{"compound": "MgSc2B6", "space_group": "#191", "system": "(10-10) facet, 4.7 Å thick film", "method": "mBEEF", "work function [eV]": 4.34}
{"compound": "CaAl4", "space_group": "#139", "system": "(100) facet, 6.4 Å thick film", "method": "HISS", "work function [eV]": 4.19}
{"compound": "CaPtZn2", "space_group": "R3m", "system": "(11-20) surface, 4.4 Å film", "method": "PBEsol", "remark": "doubtful", "work function [eV]": 3.09}
{"compound": "Ca2LaZn3", "space_group": "#123", "system": "(101) facet, 10.3 Å thick film", "method": "r2SCAN", "work function [eV]": 3.03}
{"compound": "Mg2ScSn3", "system": "(100)-oriented film, ~9 Å slab cut parallel to the {110} planes of the tetragonal parent structure", "method": "HSE06", "work function [eV]": 3.90}
{"compound": "Mg2Ga2S2Se3", "system": "Cl substituting for S in a sheet, 12.5% Cl", "method": "HSE06", "remark": "doubtful: the k-mesh, or the interpolation on it, may be too coarse", "work function [eV]": 3.74}
{"compound": "TaNb2Si2", "space_group": "P4/mbm", "system": "(100) surface, 13.4 Å film", "method": "HSE06", "work function [eV]": 4.29}
{"compound": "Pt2Cu", "space_group": "#63", "system": "(010) facet, 11.5 Å thick film", "method": "HSE06", "work function [eV]": 5.33}
{"compound": "HfNb2Si2", "space_group": "#127", "system": "(101) facet, 10.8 Å thick film", "method": "PBEsol", "work function [eV]": 3.80}
{"compound": "CaCo2Si2", "system": "(100)-oriented film, t ≈ 10 Å, outermost Co atoms replaced with Zn", "method": "PBEsol", "work function [eV]": 4.19}
{"compound": "Ru3Co2Ni", "space_group": "P3m1", "system": "(11-20) surface, 5.3 Å film", "method": "PBEsol", "work function [eV]": 4.57}
{"compound": "Cu4ZnAl", "space_group": "C2/m", "system": "(010) surface, 3.5 Å film", "method": "LDA", "work function [eV]": 4.56}
{"compound": "Ca2Au3Zn6", "space_group": "P-62m", "system": "(10-10) surface, 13.2 Å film", "method": "HSE06", "work function [eV]": 3.72}
{"compound": "KAgF5", "system": "(100) film, about 13 Å thick (on the ordered crystal's own axes)", "method": "PBEsol", "work function [eV]": 8.63}
{"compound": "Ag3Cu7", "space_group": "#123", "system": "(101) facet, 11.2 Å thick film", "method": "r2SCAN", "work function [eV]": 4.30}
{"compound": "CaAuBi2", "space_group": "#139", "system": "(100) facet, 7.0 Å thick film", "method": "PBEsol", "work function [eV]": 3.84}
{"compound": "TiVC", "space_group": "I41md", "system": "(110) surface, 8.5 Å film", "method": "mBEEF", "work function [eV]": 4.25}
{"compound": "CaIn3Bi2", "space_group": "C2/c", "system": "(110) surface, 11.2 Å film", "method": "MS-B86bl", "work function [eV]": 4.00}
{"compound": "VSn2Se6", "space_group": "R-3", "system": "sheet, 1 layer", "method": "LDA", "remark": "not the ground state; doubtful", "work function [eV]": 6.03}
{"compound": "Nb3Ni5Sb5", "space_group": "#5", "system": "(100) facet, 9.2 Å thick film", "method": "HSE06", "work function [eV]": 4.48}
{"compound": "TiMoSe4", "system": "substitutional As on the Se site (next to 1 Mo and 2 Ti) in a sheet, x_As = 12.5%", "method": "LDA", "remark": "doubtful", "work function [eV]": 5.67}
{"compound": "Ti4NiZn", "space_group": "P4/mmm", "system": "(110) surface, 4.2 Å film", "method": "LDA", "work function [eV]": 3.66}
{"compound": "BaIrPdIn2", "space_group": "#129", "system": "(100) facet, 7.0 Å thick film", "method": "HSE06", "work function [eV]": 3.56}
{"compound": "SrNiSi2", "space_group": "R-3m", "system": "(10-10) surface, 4.5 Å film", "method": "HSE06", "work function [eV]": 3.39}